{"compound": "reaction Rh(EtCp)(cod)* → Rh(EtCp)* + cod* on Rh(211) precovered with 11.2 H per nm²", "system": "1.78 nm² cell, cod: 1,5-cyclooctadiene", "method": "RPBE//rev-vdW-DF2", "remark": "an adsorbate's ring lies on the surface, and has nearly left its metal; the barrier may be too high, as the path starts above the reactants' lowest state; a lower path, on which other bonds change too, may exist; DFT didn't follow the whole path; the reactant is unbound in this method, so this means little", "Ea from the adsorbed reactant [eV]": 1.92}
{"compound": "the reaction Co(CH2CHCH2)(CO)3* → Co(CH2CHCH)(CO)3* + H* on Si-terminated CoSi2(111) precovered with 5.4 CH3 per nm²", "system": "1.49 nm² cell", "method": "RPBE//rev-vdW-DF2", "remark": "the surface itself rearranges; the reactant is unbound in this method, so this means little", "Ea from the adsorbed reactant [eV]": 1.54}